crystal, symmetry, case, method, remark, result
fragmentation of surface-bound Mo(N(CH3)2)(NH2) into Mo(NH2) and N(CH3)2 adsorbates on Mo/N-terminated beta-Mo2N(001), -, -, rev-vdW-DF2, the saddle has no imaginary mode on a rigid slab; an earlier saddle may be higher, "dTS(Mo-C), breaking bond 2.82 Å; transition-state net Bader charge of the adsorbate -0.65 e; zero-point vibrational energy correction to the forward reaction barrier -0.06 eV"
amorphous InGaZnO_x (In/Ga/Zn molar ratio 2/1/1), -, "Ga atom (bonded to 4 O at 1.83 to 1.88 Å), quenched, defect-free, sample ID 3", r2SCAN with semicore states, such values missed their lab check; a learned potential made the glass, C_Q(⁷¹Ga) -14.8 MHz
CrB-type VB, -, "(010) surface orientation, [001] transport direction, no grain boundaries, purely diffuse surface scattering", r2SCAN + a Boltzmann size-effect model, not checked against measurements; its bulk resistivity comes from a calculation that missed its lab check, "line resistivity at 295 K (5 nm CD, aspect ratio 1) 31.3 μΩ·cm; line resistivity at 295 K (10 nm CD, aspect ratio 1) 20.2 μΩ·cm; line resistivity at 295 K (20 nm CD, aspect ratio 1) 14.4 μΩ·cm"
InGaZnO4, "P2/m, No. 10", "V(Zn)–H(i), ordered rows of gallium and zinc, defect charge -1", r²SCAN, such values missed their lab check, initial-state O 1s core-level shift ΔEB with respect to the perfect crystal for the atom at 1.4 Å from the defect centre 0.71 eV; initial-state O 1s core-level shift ΔEB with respect to the perfect crystal for the atom at 2.1 Å from the defect centre -1.03 eV; O 1s binding-energy shift from the defect-free crystal in the initial-state approximation (average of 2 atoms 2.2 Å from the defect center) -1.03 eV; initial-state O 1s core-level shift ΔEB with respect to the perfect crystal for the atom at 3.0 Å from the defect centre -0.90 eV
"fourth transition state in the aqueous cleavage of the Zn-O bond of Zn(OH)(H2O)2-OGa(OH)2(H2O) (a cluster model of an oxide of In, Ga, Zn or Sn, such as IGZO or ITO) by oxalic acid", -, "3 further explicit waters, etchant at 1 mol/L, a path on which the metal first binds the new group; at this point: Zn-O breaks", ωB97M-V/SMD//B3LYP-D4, -, IAO partial charge of the central Zn 1.57 e; IAO charge on the leaving O -0.91 e
hydroxylated rutile SnO2 (110) surface with terminal and bridging OH densities of 4.7 and 4.7 nm⁻² respectively, -, "reaction O-H* + ZnCl2 → O-ZnCl* + HCl (first ligand exchange), lateral cell area of 1.29 nm²", r2SCAN+rVV10, sensitive to the slab's thickness, "ZPE shift of the forward reaction barrier, from the adsorbed state -0.10 eV; change in the transition-state energy on including ZPE, versus separated reactants -0.09 eV; change in zero-point energy on adsorption, before reaction 0.02 eV; ΔZPE of reaction (separated reactants → separated products) -0.12 eV"
gaseous Ru(C2H5)Cp(CO)2, -, 10 Pa in 100 Pa of N2, unimolecular rate theory on CCSD(T)//PBE0-D3(BJ), the same calculation in ωB97M-V missed its lab check on main-group rates, "upper-limit log10 k_tot (k_tot in s⁻¹), single-step unimolecular dissociation, all channels, 100 °C -1.8; upper-limit log10 k_tot (k_tot in s⁻¹), single-step unimolecular dissociation, all channels, 200 °C 2.4; upper-limit log10 k_tot (k_tot in s⁻¹), single-step unimolecular dissociation, all channels, 300 °C 5.0; upper-limit log10 k_tot (k_tot in s⁻¹), single-step unimolecular dissociation, all channels, 400 °C 6.2; temperature for an upper-limit total one-step unimolecular decomposition rate of 0.01 s⁻¹ 95 °C"
Pt(001)/P4mm-PbTiO3(001)/Pt(001) junction in short circuit, -, "17 cation planes thick, ending in PbO, fcc Pt strained to fit the film, abrupt single-domain model, with Ca in place of all the outermost cations at its top interface, polarized away from the top interface, at the interface that the polarization points toward", r2SCAN+rVV10, not checked against measurements, distance along the interface normal from the film's last cations to the 1st electrode layer 2.68 Å; vertical buckling in the electrode's terminating layer at the interface 0.03 Å; total Bader charge in the interface-side half of the electrode slab -2.01 e/nm²; mean Bader charge on the outermost oxygen atoms of the film -1.16 e; furthest extent of the film's oxygen beyond its last cation layer towards the electrode -0.43 Å
amorphous SiO2 with 4.1 OH per nm², -, "(cyclopentadienyl)trimethoxohafnium adsorbed on a full inhibitor layer of bis(dimethylamino)dimethylsilane (bound by SiMe2(NMe2)2 + H* → SiC4H12N* + C2H7N; 2.1 per nm²), 1.45 nm² cell", HSE06-D3(BJ)//r2SCAN+rVV10, not checked against measurements; one patch of a glass that a learned potential made; the slab has a lower form, "molecular E_ads, negative for exothermic adsorption -0.77 eV"
"Sb–Re pair (neutral atoms, isolated)", -, "head-on approach along the lowest potential curve found, at the stated c.m. energy", scalar-relativistic LDA, "not checked against measurements; lacks spin-orbit coupling, which matters here", r_min(E = 1 eV) 1.907 Å; r_min(E = 3 eV) 1.849 Å; r_min(E = 10 eV) 1.716 Å; r_min(E = 30 eV) 1.520 Å; r_min(E = 100 eV) 1.244 Å
amorphous In-Ga mixed oxide with a molar In-to-Ga ratio of 1:2, -, "O atom (bonded to 1 In and 2 Ga; 3.19 Å from the defect) at interstitial H (charge -1; as H on metal; nearest metals In at 1.8 Å, Ga at 2.1 Å, Ga at 3.1 Å, Ga at 3.4 Å and Ga at 3.7 Å)", HSE06 on r2SCAN geometries, such values missed their lab check; a learned potential made the glass; usually not the lowest form at this charge, electric quadrupole coupling constant C_Q of the O-17 nucleus 5.70 MHz
the aqueous cleavage of the In-O bond of In(OH)F(H2O)-OIn(OH)2(H2O) (a cluster model of In2O3) by H2O2 (keeping its O-O bond), -, "3 further explicit waters, etchant at 1 mol/L, a path on which the metal first binds the new group", B3LYP-D4/C-PCM, "this method missed its lab check; the metal has fewer neighbors than in many solids, so may react far more easily than its film; the metal may hold too few waters; ωB97M-V's barriers on metals are below measured ones; forms with a further bridge, which can be much lower, were left out", Gibbs free energy increase at 25 °C between the two points that define the ωB97M-V barrier 47.3 kJ/mol
a free-standing (001) film of 6 cation layers cut from polar orthorhombic (Pca21) ZrO2, -, "polar axis c, with 1 NH3 taken up on each face per 27 Å² cell, faces named by its polarization as cut", r2SCAN+rVV10, not checked against measurements, "relative energy of the parent bulk polymorph, referenced to bulk monoclinic P21/c 34.8 meV per cation"
gaseous WH2F4⁺, -, "doublet, rearranged, cation of: tetrafluorodihydridotungsten", ωB97X-D3(BJ), -, Hirshfeld charge q(W) 1.14 e; least positive Hirshfeld charge at a single H center 0.09 e; most positive hydrogen Hirshfeld atomic charge 0.10 e; least positive Hirshfeld charge at a single F center -0.09 e; most positive fluorine Hirshfeld atomic charge -0.08 e; spin population (Hirshfeld) of the tungsten atom 0.77
the reaction HI* → H* + I* on Si-terminated hexagonal MoSi2(10-11), -, -, harmonic transition-state theory on r2SCAN+rVV10//rev-vdW-DF2, the same calculation in rev-vdW-DF2 missed its lab check on barriers; the surface itself rearranges, "log10 kb (s⁻¹ per site, unit coverages) at 300 °C -3.8"
LaPdGa6, "P4/mmm, No. 123", structure optimized with r2SCAN, HSE06 + Boltzmann transport with a constant mean free path, the same calculation in r2SCAN missed its lab check; so anisotropic that a polycrystal's value can lie far from the mean, "ordinary low-field Hall coefficient RH for B ∥ a at 295 K (negative for electrons) 8.06 ×10⁻¹⁰ m³/C; low-field ordinary RH (295 K, H ∥ c) 4.87 ×10⁻¹⁰ m³/C; low-field ordinary Hall constant at 295 K, averaged over field directions (positive if hole-like) 7.00 ×10⁻¹⁰ m³/C"
S in bcc Mo (at the Σ7 (321)[-111] STGB), -, "interstitial, 5.38 solute atoms/nm²", PBEsol + Landauer transport, the same calculation in r2SCAN missed its lab check on pure metals' clean boundaries; may not be converged, additional specific resistance due to the solute 0.274 fΩ m²; specific resistance (resistance × area) 1.01 fΩ m²; 1 − T̄ (T̄ = mean electron transmission probability) 55.5 %; specific Landauer conductance (per unit area) 0.5483 ×10¹⁵ S/m²
alpha-Al2O3, -, point defect Mn(i), r²SCAN, a lower state may be missing, "unpaired-spin count for q = +4 3; unpaired-spin count for q = +3 2; unpaired-spin count for q = +2 1; unpaired-spin count for q = +1 0.0; unpaired-spin count for q = 0 1; local magnetic moment on the Mn atom in charge state +4, within its PAW sphere 2.69 μB"
dissociation of adsorbed N(CH3)2 into CH3NCH2* and H* on Si-terminated Mo3Si(110), -, -, harmonic transition-state theory on RPBE//rev-vdW-DF2, -, "log10 k_fwd (s⁻¹) at 200 °C 2.8; log10 k_fwd (s⁻¹) at 300 °C 4.5; log10 k_fwd (s⁻¹) at 400 °C 5.8; log10 kb (s⁻¹ per site, unit coverages) at 300 °C 9.0"
diamond cubic Si, Fd-3m, "interstitial Mg, net spin 0 μB at charge +2 and 1 μB at charge +1", r2SCAN + one-dimensional multiphonon theory with HSE06 coupling, "depends on the cell's size; from an extrapolated curve; other routes probably dominate; such values missed their lab check badly, and real capture can be far faster", "direct non-radiative multiphonon capture cross-section for electrons at 300 K, defect initially in charge state +2 2.3e-20 cm²"
gaseous Bi(OMe)⁻, -, "doublet, anion of: methoxobismuth", ωB97X-D3(BJ), -, vibrational zero-point energy 1.090 eV; min. harmonic vib. freq. 102 cm⁻¹; ω_max (harmonic) 2970 cm⁻¹
"Al(CH2CHCH2)(N(CH3)2)2 surface species on (110)-oriented, Al/Rh-terminated RhAl", -, -, detailed balance with unit sticking on r2SCAN+rVV10//rev-vdW-DF2, the same calculation in rev-vdW-DF2 missed its lab check on binding energies, log10 k_des (s⁻¹) at 200 °C -14.8; log10 k_des (s⁻¹) at 300 °C -8.4; log10 k_des (s⁻¹) at 400 °C -4.0
the aqueous cleavage of the B-N bond of B(OH)2-NHB(NH2)2 (a cluster model of boron nitride) by HF2⁻, -, "3 further explicit waters, etchant at 1 mol/L, associative path", B3LYP-D4/C-PCM, this method missed its lab check, Gibbs free energy increase at 25 °C between the two points that define the ωB97M-V barrier 59.1 kJ/mol
GaN, P63mc, "wurtzite structure, under a constant hydrostatic tension of 2 GPa, in shear on (0001) along [1-100], other stresses relaxed, stress and strain counted from the hydrostatic state", r²SCAN, -, relative change in shear-plane spacing at 21% shear strain 0.6 %; relative change in shear-plane spacing at 24.5% shear strain 0.7 %; relative change in shear-plane spacing at 28% shear strain 0.8 %; relative change in shear-plane spacing at 31.5% shear strain 0.9 %; relative change in shear-plane spacing at 33.4% shear strain 0.9 %; relative change in shear-plane spacing at 35% shear strain 1.0 %
Si22C22O33H66 model of organosilicate glass (SiCOH) with a methyl-to-silicon ratio of 1, -, "one Ne atom, closest guest–host pair Ne···H at 2.48 Å, in one cell's bottleneck centred 1.56 Å from the nearest atom of the glass without the guest", r2SCAN+rVV10, the glass is a bond-switching model, distance covered in the barrier-crossing hop 5.0 Å; greatest start-to-end displacement of an atom of the glass matrix in the activated hop 0.5 Å; saddle-point energy of that single hop relative to its higher-energy endpoint (lower-precision settings) 0.12 eV; activation energy for that single hop out of the deeper well (coarser computational settings) 0.15 eV
gaseous FeI(CO), -, name: carbonyliodoiron, ωB97M-V//ωB97X-D3(BJ), spin-contaminated, energy of the relaxed anion relative to the anion at the neutral geometry -0.21 eV
MoSi2-type Ti2Zn, "I4/mmm, No. 139", structure optimized with r2SCAN, r²SCAN, -, Fermi velocity averaged over the Fermi surface 3.37 ×10⁵ m/s
pristine Cu2O(111), -, "ordered monolayer of the thiol C6H5F9S (R-SH → RS* + H*, R = 1H,1H,2H,2H-perfluorohexyl, H* on a surface anion), coverage 2.15 molecules nm⁻², 2 per surface cell", rev-vdW-DF2, not checked against measurements; a non-stoichiometric surface may be more stable; includes a rearrangement of the surface, "average reaction energy per adsorbate (uncoated surface and gas as reference, negative = favourable) -2.45 eV; energy change per unit area on reaction of the gas with the uncoated surface (negative if energy is released) -5.3 eV/nm²"
"polar orthorhombic (Pca21) Hf0.5Zr0.5O2 with La on 6.25% of the cation sites, Si on 3.12% of the cation sites and compensating vacancies on 1.56% of the O sites", -, "stress-free, one quasi-random Zr15Hf14La2SiO63 cell, uniform polarization reversal through the tetragonal structure", HSE06 on r2SCAN+rVV10 geometries, includes an atom's hop to another site, calculated bandgap energy (at the transition state) 5.50 eV
bare m-HfO2(-111) surface, -, "surface Hf atom (bonded to 6 O, and to Cl of the adsorbate; 0.9 Å below the adsorbate-free surface's top heavy atom) beside the adsorbed product of the step MoO2Cl2 → MoO2Cl* + Cl*, θ = 0.76 nm⁻²", HSE06 ΔSCF on r2SCAN+rVV10 geometries, "its lab check passed, but had no case like this; its calibration, in a metal, may not carry over; the product may have lower forms; less sure for a transition metal in a compound", BE(Hf 4f7/2) relative to E_vac of the surface prior to adsorption (single-line experimental calibration) 22.06 eV
Ca on the Al site at the 180° domain boundary on the (10-10) plane in wurtzite AlN, -, "IDB* zigzag wall, q = -1, 185 Å² of wall per defect, wall kept planar as it moves", PBEsol on r2SCAN+rVV10 geometries, not checked against measurements, "domain-wall propagation barrier in the absence of the defect, at equal wall area 5.594 eV"
an extra Al atom in amorphous HfO2, -, "charge +1, mean over cells", HSE06 on r2SCAN geometries, "not checked against measurements; a learned potential made the glass; charge or spin leaves the guest in some cells; may be too low, as a lower state was found; a lower path may be missing", barrier for 10 Å migration out of its deepest site 3.79 eV